DFT (LDA) gives In substituting for Si in Si4Ge3C (P-43m) (1 in 16) a density of states within about 0.4 eV of the Fermi level of 0.167 states/eV per atom.
PET-MAD-S 1.6 (machine-learned potential) gives nitrogen replacing carbon in hexagonal ScCrC$_2$ (#194) (1 in 16) a substitution energy of -0.6 eV.
SevenNet-0 (machine-learned potential) gives a neutral Al vacancy (next to 8 Al, 1 Nb and 3 Ti) in TiNbAl6 (C2/m) (24-atom cell, from the pure elements) a formation energy of 1.4 eV.
DFT (PBEsol) gives hexagonal Zr$_2$CN (#187) a density of states within about 0.4 eV of the Fermi level of 0.266 states/eV per atom.
DFT (PBE) gives a nanosheet of rhombohedral GeBi$_2$Te$_4$ (#166) (2 layers) a calculated band gap of 0.6 eV. Experimentally, bulk GeBi2Te4 (R-3m) has a band gap of 0.2 eV (0 K).
DFT (r2SCAN) gives a rhombohedral Fe$_3$Ni$_2$(0001) slab (#166) (8.1 Å film) (remark: doubtful: it includes the strain energy of another functional's geometry) a surface energy of 2.3 J/m².
PBE+D3(BJ) gives monoclinic ordered In$_2$S$_{1.5}$Te$_{1.5}$ (#8) (remark: doubtful: the gap is so narrow that the bands may be crossed or inverted) a calculated band gap of 0.1 eV.
DFT (LDA) gives a rhombohedral carborundum(11$\bar{2}$0) slab (#166) (6.1 Å film) a mean distance to the nearest neighbour of 1.657 Å, a distance between the film's outermost nuclei of 4.577 Å and a shortest distance between two atoms of 1.341 Å.